Relaxed structures from a DFT study of C on O's site next to Cl on O's site in Al2O3 (R-3c)

They can include metastable forms and reference structures, such as a clean host or a free molecule. Learned potentials proposed many of the starting structures, and made any amorphous part.

A periodic cell (Al76CClO112, charge +1), relaxed in HSE06:
190
Lattice="4.7529 10.9763 -4.3267 7.1293 -9.6043 -4.3267 -11.8822 -1.372 -4.3267" pbc="T T T"
O -0.719 -1.472 -11.911
O 1.648 0.124 -11.914
O -0.92 1.384 -11.901
Al 0.002 0.006 -11.082
Al 0.022 -2.738 -10.576
Al -2.369 1.371 -10.583
Al 2.378 1.367 -10.602
O -1.453 -0.016 -9.758
O 3.307 -0.006 -9.762
O 0.729 1.25 -9.757
O 5.488 1.255 -9.766
O -1.647 -5.347 -9.704
O -3.847 -4.069 -9.683
O 0.935 -4.115 -9.732
O 3.118 -2.854 -9.73
O -1.635 -2.838 -9.73
O -4.016 -1.256 -9.737
O 0.74 -1.264 -9.749
O 5.497 -1.266 -9.737
O -4.011 1.257 -9.739
O 3.094 2.849 -9.742
O -1.647 2.861 -9.732
O -3.823 4.118 -9.726
O 0.918 4.118 -9.723
O -1.643 5.377 -9.7
Al 0.008 2.732 -8.966
Al -4.772 -5.455 -8.861
Al 0.001 -5.481 -8.885
Al -2.378 -1.372 -8.894
Al 2.387 -1.37 -8.902
Al 7.141 -1.34 -8.887
Al -4.733 2.73 -8.893
Al 4.755 2.732 -8.936
Al -2.387 6.876 -8.899
Al -0.001 -0.048 -8.454
Al -4.76 -8.205 -8.395
Al -2.381 -4.117 -8.39
Al 2.375 -4.121 -8.401
Al -4.759 -0.003 -8.423
Al 4.767 -0.015 -8.438
Al 9.515 0.009 -8.419
Al -2.373 4.114 -8.401
Al 2.376 4.092 -8.406
Al -4.751 8.25 -8.417
O -0.805 1.416 -7.655
O -0.927 -9.588 -7.596
O -3.108 -8.335 -7.574
O -0.736 -6.747 -7.565
O 1.453 -5.487 -7.565
O -0.73 -4.232 -7.556
O 4.015 -4.209 -7.565
O -3.106 -2.636 -7.555
O 1.643 -2.641 -7.572
O -5.678 -1.369 -7.574
O -0.924 -1.387 -7.576
O 3.827 -1.37 -7.581
O 8.579 -1.341 -7.569
O -3.124 -0.137 -7.58
O 1.653 -0.134 -7.612
O 6.408 -0.094 -7.583
O -5.465 1.485 -7.568
O 4.051 1.463 -7.629
O 8.79 1.488 -7.583
O -3.289 2.736 -7.57
O 1.435 2.691 -7.585
O 6.234 2.73 -7.595
O -5.412 4.03 -7.563
O 4.039 3.992 -7.588
O 8.778 4.006 -7.568
O -7.831 5.639 -7.558
O -3.074 5.607 -7.551
O -5.654 6.871 -7.568
O -0.942 6.907 -7.583
O -3.107 8.13 -7.576
O -5.495 -6.736 -7.54
O -3.307 -5.476 -7.542
O -5.497 -4.221 -7.546
O 6.36 -2.557 -7.529
O -7.839 2.844 -7.508
O -0.7 3.979 -7.52
O 1.62 5.531 -7.487
Al 2.42 1.328 -6.787
Al -0.079 5.578 -6.806
Al -2.378 9.618 -6.752
Al -7.138 -6.859 -6.722
Al -2.383 -6.856 -6.729
Al 2.377 -6.861 -6.738
Al -0.004 -2.756 -6.725
Al -4.763 -2.737 -6.731
Al 4.715 -2.723 -6.699
Al 9.526 -2.668 -6.692
Al -2.452 1.325 -6.737
Al -7.109 1.368 -6.699
Al 7.161 1.362 -6.74
Al -4.723 5.509 -6.712
Al 4.773 5.47 -6.734
Al -0.102 2.471 -6.415
Al 2.384 -9.601 -6.262
Al -7.143 -1.371 -6.26
Al -2.381 -1.399 -6.252
Al 2.353 -1.392 -6.262
Al 4.842 2.709 -6.33
Al -4.76 -5.482 -6.236
Al -0.006 -5.494 -6.241
Al 4.734 -5.464 -6.23
Al 7.116 -1.35 -6.223
Al -9.596 2.85 -6.249
Al -4.75 2.759 -6.239
Al 2.382 6.828 -6.215
Al -2.383 6.877 -6.24
Al 7.143 6.862 -6.249
O 0.909 1.23 -5.521
O -8.628 1.407 -5.473
O 3.238 2.55 -5.513
O 3.109 -8.119 -5.418
O 0.923 -6.867 -5.416
O 5.653 -6.852 -5.397
O -1.662 -5.608 -5.384
O 3.096 -5.597 -5.405
O -8.778 -3.999 -5.407
O -4.031 -4.013 -5.379
O 0.718 -4.021 -5.394
O 5.463 -3.981 -5.384
O -1.464 -2.76 -5.397
O -6.214 -2.735 -5.415
O 3.281 -2.742 -5.401
O -8.788 -1.472 -5.42
O -4.031 -1.487 -5.408
O 0.715 -1.518 -5.413
O 5.468 -1.472 -5.393
O -6.42 0.117 -5.41
O -1.668 0.091 -5.423
O 3.116 0.077 -5.433
O -3.847 1.362 -5.412
O 5.706 1.358 -5.426
O -6.383 2.632 -5.376
O -1.656 2.594 -5.426
O -4.005 4.233 -5.398
O 5.503 4.219 -5.42
O -1.394 5.468 -5.402
O 3.358 5.477 -5.379
O 0.721 6.689 -5.377
O 5.504 6.768 -5.398
O 3.101 8.329 -5.401
O 0.925 9.6 -5.421
O 7.817 -5.566 -5.345
Cl 0.844 3.806 -4.95
Al 4.753 -8.233 -4.57
Al -2.379 -4.12 -4.554
Al 2.368 -4.119 -4.56
Al -9.514 0.026 -4.596
Al -4.768 -0.001 -4.569
Al -0.027 -0.047 -4.571
Al 4.764 0.006 -4.57
Al -2.367 4.111 -4.553
Al 4.756 8.265 -4.566
Al 2.952 3.969 -4.507
Al 2.386 -6.861 -4.096
Al -0.007 -2.77 -4.08
Al -4.749 -2.722 -4.104
Al 4.74 -2.735 -4.07
Al 2.372 1.262 -4.148
Al -7.129 1.389 -4.08
Al -2.39 1.356 -4.087
Al 4.877 5.602 -4.057
Al -0.016 5.625 -3.9
C 1.611 2.914 -3.405
O -5.485 -1.258 -3.258
O -3.306 -0.016 -3.252
O 1.436 -0.049 -3.265
O 4.03 1.266 -3.268
O -3.104 2.856 -3.253
O 1.656 -5.384 -3.241
O -0.937 -4.145 -3.227
O 3.828 -4.112 -3.232
O -3.118 -2.891 -3.228
O 1.641 -2.871 -3.238
O -0.743 -1.287 -3.248
O 4.013 -1.254 -3.241
O -0.76 1.234 -3.249
O -5.479 1.259 -3.248
O -0.973 4.174 -3.181
O 1.631 5.523 -3.134
Al -2.382 -1.39 -2.406
Al 2.367 -1.383 -2.403
Al -0.06 2.734 -2.357
Al -0.007 0 -1.935
O 0.92 -1.364 -1.086
O -1.65 -0.118 -1.086
O 0.714 1.492 -1.09

A periodic cell (Al76CClO112, net moment 1 μB), relaxed in HSE06:
190
Lattice="4.7529 10.9763 -4.3267 7.1293 -9.6043 -4.3267 -11.8822 -1.372 -4.3267" pbc="T T T"
O -0.721 -1.473 -11.905
O 1.652 0.116 -11.898
O -0.93 1.382 -11.896
Al 0 0.008 -11.077
Al 0.018 -2.74 -10.575
Al -2.374 1.366 -10.588
Al 2.377 1.369 -10.591
O -1.457 -0.019 -9.755
O 0.72 1.251 -9.755
O 5.486 1.261 -9.752
O -1.648 -5.359 -9.702
O -3.843 -4.08 -9.694
O 0.933 -4.116 -9.731
O -1.636 -2.846 -9.73
O 3.108 -2.849 -9.73
O -4.018 -1.258 -9.737
O 0.736 -1.264 -9.74
O 5.486 -1.256 -9.735
O 3.301 -0.002 -9.745
O -4.013 1.255 -9.74
O -1.658 2.854 -9.748
O 3.099 2.853 -9.739
O -3.826 4.117 -9.734
O 0.919 4.12 -9.734
O -1.652 5.385 -9.718
Al -0.005 2.743 -8.962
Al -4.775 -5.453 -8.856
Al 0.005 -5.486 -8.886
Al -2.379 -1.376 -8.894
Al 2.383 -1.368 -8.892
Al 7.137 -1.338 -8.892
Al -4.737 2.73 -8.894
Al 4.753 2.738 -8.917
Al -2.387 6.877 -8.901
Al -4.761 -8.209 -8.402
Al -2.377 -4.119 -8.394
Al 2.38 -4.118 -8.404
Al -4.76 -0.006 -8.42
Al 0 -0.041 -8.447
Al 4.759 -0.006 -8.427
Al 9.512 0.008 -8.415
Al -2.386 4.116 -8.418
Al 2.373 4.098 -8.415
Al -4.754 8.248 -8.414
O -0.922 -9.598 -7.573
O -3.107 -8.337 -7.562
O -0.726 -6.742 -7.556
O 1.459 -5.483 -7.564
O -5.496 -4.22 -7.554
O -0.725 -4.228 -7.56
O 4.023 -4.211 -7.566
O -3.102 -2.637 -7.559
O 1.647 -2.638 -7.569
O -5.664 -1.38 -7.576
O -0.923 -1.387 -7.575
O 3.828 -1.368 -7.573
O 8.582 -1.344 -7.563
O -3.122 -0.138 -7.579
O 1.65 -0.126 -7.594
O 6.405 -0.097 -7.579
O -0.808 1.414 -7.646
O -5.46 1.482 -7.566
O 4.044 1.469 -7.61
O 8.782 1.488 -7.581
O -3.294 2.736 -7.575
O 1.43 2.684 -7.613
O 6.224 2.736 -7.588
O -5.417 4.03 -7.57
O -0.737 3.978 -7.589
O 4.03 3.999 -7.588
O 8.773 4.007 -7.576
O -7.83 5.634 -7.559
O -3.088 5.611 -7.565
O 1.626 5.587 -7.561
O -5.658 6.872 -7.565
O -0.944 6.906 -7.592
O -3.109 8.131 -7.572
O -5.499 -6.737 -7.538
O -3.304 -5.47 -7.538
O 6.369 -2.57 -7.532
O -7.823 2.834 -7.519
Al 2.413 1.351 -6.751
Al -0.078 5.561 -6.823
Al -7.14 -6.862 -6.729
Al -2.38 -6.854 -6.729
Al 2.383 -6.856 -6.736
Al -0.001 -2.754 -6.723
Al -4.757 -2.74 -6.73
Al 4.722 -2.726 -6.703
Al 9.528 -2.693 -6.701
Al -2.454 1.328 -6.737
Al -7.113 1.371 -6.7
Al 7.149 1.367 -6.737
Al -4.729 5.506 -6.718
Al 4.762 5.47 -6.726
Al -2.377 9.616 -6.739
Al -0.108 2.472 -6.399
Al 2.38 -9.597 -6.258
Al -7.135 -1.367 -6.257
Al 2.357 -1.379 -6.252
Al 4.816 2.727 -6.298
Al 7.136 6.861 -6.253
Al -4.762 -5.482 -6.239
Al -0.004 -5.493 -6.242
Al 4.753 -5.475 -6.244
Al -2.377 -1.396 -6.249
Al 7.122 -1.355 -6.229
Al -9.601 2.797 -6.196
Al -4.751 2.761 -6.244
Al 2.381 6.836 -6.214
Al -2.39 6.881 -6.241
O 0.904 1.267 -5.492
O 3.215 2.58 -5.487
O 3.11 -8.117 -5.417
O 0.925 -6.863 -5.411
O 5.663 -6.855 -5.41
O -1.655 -5.604 -5.394
O 3.104 -5.596 -5.41
O -8.78 -4 -5.408
O -4.035 -4.003 -5.393
O 0.721 -4.018 -5.397
O 5.466 -3.985 -5.393
O -1.463 -2.761 -5.399
O -6.213 -2.733 -5.413
O 3.282 -2.741 -5.402
O -8.785 -1.475 -5.414
O -4.027 -1.483 -5.406
O 0.714 -1.512 -5.412
O 5.47 -1.473 -5.396
O -6.402 0.111 -5.404
O -1.664 0.094 -5.42
O 3.109 0.088 -5.414
O -8.57 1.402 -5.387
O -3.842 1.366 -5.411
O 5.701 1.361 -5.422
O -6.369 2.636 -5.373
O -1.659 2.6 -5.43
Cl 0.84 4.085 -5.353
O -4.005 4.236 -5.402
O 5.52 4.228 -5.432
O -1.438 5.501 -5.418
O 3.35 5.471 -5.37
O 0.715 6.751 -5.389
O 5.502 6.768 -5.399
O 3.101 8.335 -5.397
O 0.923 9.612 -5.415
O 7.811 -5.555 -5.306
Al 4.756 -8.229 -4.575
Al -2.384 -4.123 -4.552
Al 2.37 -4.12 -4.563
Al -9.512 0.02 -4.584
Al -4.762 0.002 -4.565
Al -0.017 -0.037 -4.559
Al 4.76 0.008 -4.564
Al -2.357 4.122 -4.567
Al 4.755 8.256 -4.561
Al 2.801 3.974 -4.403
Al 2.381 -6.86 -4.095
Al -0.007 -2.766 -4.077
Al -4.748 -2.719 -4.101
Al 4.739 -2.735 -4.074
Al 2.369 1.299 -4.095
Al -7.131 1.383 -4.076
Al -2.383 1.36 -4.085
Al 4.854 5.573 -4.074
Al -0.001 5.604 -3.919
O -5.483 -1.256 -3.25
O 1.433 -0.068 -3.259
O 4.065 1.245 -3.252
O -3.098 2.86 -3.256
O 1.651 -5.381 -3.245
O -0.931 -4.136 -3.224
O 3.827 -4.114 -3.239
O -3.114 -2.87 -3.234
O 1.643 -2.872 -3.239
O -0.744 -1.289 -3.244
O 4.017 -1.263 -3.238
O -3.305 -0.008 -3.25
O -0.76 1.223 -3.243
O -5.477 1.262 -3.242
C 1.715 2.848 -3.214
O -0.942 4.16 -3.221
O 1.652 5.492 -3.166
Al -2.382 -1.383 -2.403
Al 2.37 -1.386 -2.4
Al -0.006 2.723 -2.391
Al -0.002 -0.001 -1.924
O 0.92 -1.371 -1.078
O -1.652 -0.119 -1.081
O 0.699 1.466 -1.036

A periodic cell (Al76CClO112, charge +1), relaxed in DD-r2SCAN (32.2% exact exchange):
190
Lattice="4.7188 10.8976 -4.2966 7.0782 -9.5354 -4.2966 -11.797 -1.3622 -4.2966" pbc="T T T"
O -0.716 -1.461 -11.827
O 1.634 0.122 -11.83
O -0.915 1.374 -11.816
Al -0.001 0.006 -11.002
Al 0.019 -2.718 -10.501
Al -2.354 1.361 -10.509
Al 2.359 1.357 -10.527
O 0.925 -4.086 -9.663
O -1.625 -2.817 -9.66
O 3.093 -2.833 -9.661
O 0.732 -1.255 -9.68
O 5.455 -1.258 -9.668
O -3.989 -1.248 -9.668
O -1.446 -0.016 -9.688
O 3.28 -0.006 -9.692
O -3.984 1.249 -9.67
O 0.722 1.242 -9.688
O 5.447 1.246 -9.696
O -1.637 2.839 -9.663
O 3.071 2.828 -9.673
O -3.799 4.088 -9.657
O 0.909 4.088 -9.654
O -1.636 -5.308 -9.634
O -3.822 -4.04 -9.614
O -1.633 5.34 -9.632
Al 0.006 2.712 -8.9
Al 4.719 2.712 -8.871
Al -4.739 -5.416 -8.797
Al -0.001 -5.441 -8.82
Al -2.364 -1.362 -8.829
Al 2.368 -1.361 -8.838
Al 7.087 -1.331 -8.823
Al -4.701 2.71 -8.829
Al -2.372 6.827 -8.835
Al -4.727 -0.004 -8.364
Al -0.003 -0.048 -8.394
Al 4.731 -0.015 -8.378
Al 9.444 0.009 -8.359
Al -4.719 8.19 -8.358
Al -4.728 -8.146 -8.335
Al -2.366 -4.087 -8.33
Al 2.356 -4.091 -8.342
Al -2.358 4.084 -8.342
Al 2.357 4.062 -8.348
O 1.639 -0.133 -7.558
O -0.801 1.405 -7.6
O 4.02 1.452 -7.575
O -0.922 -9.52 -7.541
O -3.088 -8.275 -7.519
O -5.457 -6.688 -7.487
O -0.733 -6.699 -7.51
O -3.284 -5.437 -7.488
O 1.441 -5.448 -7.511
O -5.459 -4.19 -7.492
O -0.727 -4.2 -7.501
O 3.984 -4.178 -7.51
O -3.086 -2.618 -7.5
O 1.629 -2.623 -7.518
O 6.312 -2.539 -7.475
O -5.638 -1.36 -7.52
O -0.919 -1.377 -7.521
O 3.798 -1.36 -7.527
O 8.516 -1.331 -7.514
O -3.104 -0.136 -7.526
O 6.36 -0.093 -7.529
O -5.429 1.474 -7.514
O 8.725 1.477 -7.528
O -3.267 2.717 -7.516
O 1.423 2.67 -7.533
O 6.188 2.711 -7.541
O -7.787 2.824 -7.454
O -5.376 4.002 -7.509
O -0.698 3.95 -7.467
O 4.007 3.964 -7.533
O 8.712 3.978 -7.514
O -7.778 5.598 -7.504
O -3.055 5.566 -7.497
O -5.615 6.822 -7.514
O -0.937 6.857 -7.529
O -3.087 8.072 -7.521
O 1.606 5.492 -7.435
Al -0.08 5.537 -6.755
Al -7.089 -6.81 -6.673
Al -2.368 -6.807 -6.68
Al 2.357 -6.811 -6.688
Al -4.73 -2.718 -6.682
Al -0.006 -2.736 -6.676
Al 4.68 -2.703 -6.65
Al -2.436 1.316 -6.688
Al 2.401 1.317 -6.739
Al 7.108 1.352 -6.691
Al 4.737 5.431 -6.685
Al -4.692 5.47 -6.663
Al -2.363 9.549 -6.703
Al 9.457 -2.648 -6.643
Al -7.06 1.358 -6.65
Al -0.103 2.453 -6.37
Al 4.805 2.689 -6.285
Al 2.365 -9.532 -6.218
Al -0.009 -5.454 -6.196
Al -4.728 -5.443 -6.192
Al 4.697 -5.424 -6.186
Al -7.094 -1.362 -6.215
Al -2.366 -1.389 -6.207
Al 2.334 -1.384 -6.218
Al 7.064 -1.341 -6.18
Al -4.718 2.739 -6.194
Al -9.526 2.832 -6.201
Al -2.369 6.827 -6.195
Al 2.363 6.78 -6.169
Al 7.089 6.813 -6.204
O 0.901 1.22 -5.481
O 3.213 2.53 -5.473
O 3.085 -8.062 -5.378
O 0.913 -6.817 -5.376
O 5.609 -6.802 -5.357
O 3.072 -5.556 -5.365
O -8.717 -3.971 -5.368
O 0.711 -3.993 -5.354
O -6.172 -2.716 -5.375
O -1.457 -2.74 -5.357
O 3.255 -2.723 -5.361
O -8.727 -1.46 -5.381
O -4.004 -1.475 -5.368
O 0.708 -1.506 -5.374
O 5.428 -1.462 -5.354
O -6.376 0.115 -5.371
O -1.658 0.09 -5.383
O 3.094 0.073 -5.395
O 5.662 1.348 -5.387
O -8.568 1.397 -5.431
O -3.822 1.353 -5.373
O -1.646 2.576 -5.387
O -3.978 4.202 -5.359
O 5.46 4.188 -5.38
O -1.389 5.43 -5.363
O 5.462 6.72 -5.359
O 3.077 8.269 -5.362
O 0.915 9.532 -5.382
O -1.651 -5.567 -5.345
O 7.759 -5.525 -5.306
O -4.004 -3.985 -5.34
O 5.422 -3.953 -5.345
O -6.339 2.614 -5.337
O 3.332 5.439 -5.339
O 0.714 6.644 -5.338
Cl 0.839 3.786 -4.926
Al -9.449 0.025 -4.561
Al 4.716 -8.174 -4.535
Al -2.364 -4.091 -4.519
Al 2.348 -4.089 -4.525
Al -4.736 -0.001 -4.535
Al -0.028 -0.047 -4.536
Al 4.729 0.005 -4.537
Al 2.928 3.94 -4.474
Al -2.353 4.081 -4.519
Al 4.72 8.206 -4.532
Al 2.367 -6.811 -4.067
Al -0.009 -2.75 -4.05
Al -4.717 -2.702 -4.074
Al 2.355 1.249 -4.122
Al -2.376 1.346 -4.057
Al -7.08 1.379 -4.051
Al 4.704 -2.715 -4.041
Al 4.838 5.562 -4.027
Al -0.018 5.584 -3.872
C 1.6 2.89 -3.376
O 1.641 -5.346 -3.216
O -0.932 -4.114 -3.203
O 3.8 -4.083 -3.208
O -3.098 -2.869 -3.203
O 1.627 -2.85 -3.214
O -0.74 -1.278 -3.224
O -5.448 -1.249 -3.234
O 3.982 -1.246 -3.217
O -3.283 -0.016 -3.227
O 1.424 -0.049 -3.241
O -0.758 1.227 -3.224
O -5.443 1.251 -3.224
O 3.999 1.257 -3.244
O -3.085 2.835 -3.229
O -0.968 4.144 -3.157
O 1.616 5.485 -3.109
Al -2.367 -1.38 -2.387
Al 2.348 -1.374 -2.383
Al -0.066 2.715 -2.336
Al -0.009 0 -1.921
O 0.911 -1.354 -1.077
O -1.64 -0.117 -1.076
O 0.706 1.481 -1.08

A periodic cell (Al76CClO112, net moment 1 μB), relaxed in DD-r2SCAN (32.2% exact exchange):
190
Lattice="4.7188 10.8976 -4.2966 7.0782 -9.5354 -4.2966 -11.797 -1.3622 -4.2966" pbc="T T T"
O -0.717 -1.463 -11.822
O 1.639 0.113 -11.814
O -0.924 1.371 -11.812
Al -0.001 0.006 -10.998
Al 0.017 -2.721 -10.501
Al -2.358 1.355 -10.514
Al 2.359 1.358 -10.517
O 0.925 -4.088 -9.663
O -1.625 -2.826 -9.661
O 3.086 -2.829 -9.662
O -3.989 -1.251 -9.669
O 0.73 -1.257 -9.672
O 5.446 -1.248 -9.667
O -1.449 -0.02 -9.686
O 3.276 -0.003 -9.677
O -3.984 1.246 -9.671
O 0.714 1.241 -9.687
O 5.447 1.251 -9.684
O -1.646 2.832 -9.68
O 3.076 2.831 -9.671
O -3.801 4.087 -9.665
O 0.91 4.09 -9.665
O -1.641 5.346 -9.65
O -1.636 -5.322 -9.633
O -3.817 -4.052 -9.626
Al -0.006 2.722 -8.898
Al 4.718 2.717 -8.854
Al -4.741 -5.416 -8.793
Al 0.004 -5.448 -8.823
Al -2.363 -1.367 -8.831
Al 2.365 -1.359 -8.829
Al 7.085 -1.329 -8.829
Al -4.704 2.709 -8.83
Al -2.37 6.826 -8.837
Al -4.727 -0.007 -8.362
Al -0.001 -0.042 -8.389
Al 4.724 -0.007 -8.368
Al 9.443 0.007 -8.357
Al -2.371 4.085 -8.36
Al 2.355 4.067 -8.358
Al -4.72 8.188 -8.356
Al -4.728 -8.152 -8.342
Al -2.36 -4.09 -8.336
Al 2.362 -4.09 -8.346
O -0.803 1.402 -7.592
O 4.014 1.457 -7.556
O 1.42 2.663 -7.561
O -0.915 -9.531 -7.52
O -3.086 -8.278 -7.508
O -5.461 -6.691 -7.485
O -0.722 -6.695 -7.502
O -3.28 -5.432 -7.486
O 1.449 -5.445 -7.511
O -5.458 -4.191 -7.501
O -0.721 -4.198 -7.507
O 3.993 -4.182 -7.513
O -3.081 -2.62 -7.506
O 1.634 -2.621 -7.516
O 6.323 -2.554 -7.48
O -5.623 -1.371 -7.523
O -0.917 -1.378 -7.521
O 3.8 -1.359 -7.521
O 8.521 -1.336 -7.509
O -3.101 -0.137 -7.525
O 1.638 -0.126 -7.541
O 6.358 -0.096 -7.526
O -5.422 1.469 -7.513
O 8.718 1.476 -7.527
O -3.27 2.715 -7.522
O 6.179 2.715 -7.535
O -7.769 2.813 -7.465
O -0.733 3.949 -7.536
O -5.38 4.001 -7.517
O 4 3.97 -7.534
O 8.708 3.977 -7.523
O 1.614 5.546 -7.509
O -7.775 5.592 -7.505
O -3.067 5.569 -7.512
O -5.617 6.822 -7.512
O -0.937 6.856 -7.539
O -3.088 8.072 -7.519
Al -0.078 5.52 -6.775
Al -7.09 -6.814 -6.68
Al -2.363 -6.806 -6.681
Al 2.365 -6.808 -6.688
Al -4.724 -2.722 -6.682
Al -0.001 -2.735 -6.675
Al 4.688 -2.708 -6.655
Al 9.46 -2.675 -6.653
Al -2.437 1.318 -6.689
Al 2.395 1.339 -6.703
Al -7.063 1.359 -6.652
Al 7.097 1.356 -6.688
Al 4.727 5.431 -6.677
Al -4.696 5.465 -6.67
Al -2.361 9.546 -6.691
Al -0.108 2.453 -6.355
Al 4.781 2.706 -6.254
Al 2.362 -9.529 -6.214
Al -0.005 -5.454 -6.199
Al -4.729 -5.444 -6.196
Al 4.718 -5.437 -6.201
Al -7.085 -1.359 -6.214
Al -2.36 -1.387 -6.206
Al 2.339 -1.371 -6.209
Al 7.07 -1.346 -6.186
Al -4.717 2.74 -6.2
Al -9.53 2.776 -6.152
Al -2.374 6.83 -6.199
Al 2.363 6.787 -6.171
Al 7.084 6.811 -6.209
O 0.897 1.255 -5.454
O 3.087 -8.06 -5.379
O 0.917 -6.815 -5.373
O 5.62 -6.807 -5.37
O -1.643 -5.564 -5.357
O 3.081 -5.556 -5.372
O -8.717 -3.973 -5.37
O -4.006 -3.976 -5.355
O 0.716 -3.991 -5.359
O 5.426 -3.958 -5.355
O -6.17 -2.714 -5.375
O -1.454 -2.742 -5.361
O 3.258 -2.723 -5.364
O -8.723 -1.464 -5.376
O -3.998 -1.473 -5.368
O 0.708 -1.502 -5.373
O 5.431 -1.463 -5.358
O -6.356 0.109 -5.366
O -1.652 0.091 -5.381
O 3.088 0.084 -5.377
O -3.816 1.355 -5.373
O 5.659 1.351 -5.384
O -1.647 2.581 -5.392
O 3.192 2.56 -5.447
O -3.977 4.203 -5.364
O 5.479 4.196 -5.392
O -1.43 5.461 -5.38
O 0.71 6.703 -5.351
O 5.462 6.718 -5.361
O 3.079 8.273 -5.359
O 0.915 9.542 -5.376
O 7.755 -5.517 -5.269
O -8.51 1.391 -5.348
O -6.324 2.617 -5.335
Cl 0.834 4.054 -5.318
O 3.324 5.432 -5.331
Al -9.445 0.019 -4.55
Al 4.721 -8.171 -4.541
Al -2.368 -4.095 -4.519
Al 2.352 -4.092 -4.53
Al -4.729 0.001 -4.532
Al -0.018 -0.038 -4.525
Al 4.726 0.006 -4.532
Al -2.341 4.091 -4.534
Al 4.72 8.195 -4.529
Al 2.778 3.945 -4.371
Al 2.363 -6.811 -4.067
Al -4.715 -2.701 -4.073
Al -2.367 1.349 -4.057
Al 2.354 1.286 -4.069
Al -0.008 -2.747 -4.049
Al 4.705 -2.717 -4.046
Al -7.081 1.372 -4.048
Al 4.817 5.531 -4.046
Al -0.002 5.562 -3.893
O 1.638 -5.345 -3.222
O -0.924 -4.107 -3.201
O 3.799 -4.086 -3.216
O 1.63 -2.852 -3.216
O -3.093 -2.849 -3.211
O -0.74 -1.282 -3.221
O 3.988 -1.256 -3.215
O -5.445 -1.249 -3.227
O 1.424 -0.07 -3.237
O -3.282 -0.009 -3.226
O -0.757 1.214 -3.219
O 4.035 1.235 -3.23
O -5.439 1.253 -3.219
O -3.077 2.838 -3.233
C 1.701 2.823 -3.19
O -0.935 4.129 -3.197
O 1.64 5.453 -3.144
Al -2.366 -1.374 -2.385
Al 2.352 -1.377 -2.383
Al -0.009 2.703 -2.37
Al -0.003 -0.002 -1.91
O 0.912 -1.363 -1.07
O -1.641 -0.119 -1.073
O 0.692 1.453 -1.026
